Computed values

Mo3Ag2 (C2/m) | PBEsol | formation energy: 0.45 eV/atom
ZrSn₂ (Fddd, orthorhombic) | PBE | formation energy: -0.43 eV/atom
LiAg2Ga (Fm-3m) | PBEsol | formation energy: -0.25 eV/atom
Rb₂KAsCl₅F (I4mm, tetragonal) | SevenNet-l3i5+D3(BJ) (machine-learned potential) | formation energy: -1.78 eV/atom
PbSi4C4Sn (R3m) | PET-OMat-S (machine-learned potential) (remark: doubtful: it includes the strain energy of another functional's geometry) | formation energy: -0.05 eV/atom
TaVO₅ (P2₁/m, monoclinic) | PBEsol | formation energy: -2.53 eV/atom
Fe₈CoNi₇ (P2/m, monoclinic) | MACE-MPA-0 (machine-learned potential) | formation energy: -0.04 eV/atom
TaSiC₂ (P3m1, trigonal) | PBE | formation energy: 0.07 eV/atom